Calculated properties

clean Al(111), surface Al atom (bonded to 8 Al, and to Co of the adsorbate; 0.1 Å below the adsorbate-free surface's top heavy atom; one of 2 alike) beside the adsorbed product of the step CoCp2 → Co(C5H5)* + C5H5*, at a coverage of 0.91/nm² by r2SCAN+rVV10 (remark: the product may have lower forms) => shortest Al–Al bond length 2.63 Å, maximum Al–Al bond length 2.93 Å, r(Al_surf–Co_ads) 2.27 Å